{"compound": "CaZrGeO5", "space_group": "P-1", "system": "(110) surface", "method": "r²SCAN", "E_vac − E_VBM [eV]": 6.77}
{"compound": "orthorhombic LiRhHfO₄", "space_group": "Imma, No. 74", "system": "(001)-oriented surface", "method": "r²SCAN", "remark": "may be polar", "γ_surf [J m⁻²]": 1.43}